DFT results

1. transition state in the aqueous cleavage of the Ge-H bond of GeH(SiH3)2-H (a cluster model of SiGe) by NH2O⁻, 3 further explicit waters, etchant at 1 mol/L, direct path with no adduct; at this point: Ge-O forms, Ge-H breaks and 2 H transfers: B3LYP-D4/C-PCM Ge-H distance (bond to the leaving group) 2.241 Å, magnitude of the imaginary frequency 822 cm-1, Ge-O distance (forming bond) 1.918 Å, angle between the forming bond and the bond to the leaving group 175 degrees